Simulation summary

With ωB97X-D3(BJ), we obtain for gaseous As(NEt2)2(OH)⁻ (doublet, anion of: bis(diethylamino)(hydroxy)arsine) (remark: the ion is at best metastable) a highest Hirshfeld spin population on one diethylamido ligand of 0.15 and a spin population (Hirshfeld) of the hydroxido ligand of 0.11.